exit-channel complex of the gas-phase TiHBr3 + SiH4 → TiH2Br2 + SiH3Br ligand exchange, calculated as a singlet by ωB97X-D3(BJ) => Ti-Br internuclear distance for the bond broken in going from reactants to products 2.65 Å, Mayer bond index of the Ti-Br bond that the reaction cleaves 0.44, Si-H internuclear distance for the bond broken in going from reactants to products 2.58 Å, Mayer bond index of the Si-H bond that the reaction cleaves 0.05, Ti–H distance (bond formed in the reaction) 1.66 Å, Mayer bond order of the new Ti–H bond made by the reaction 0.84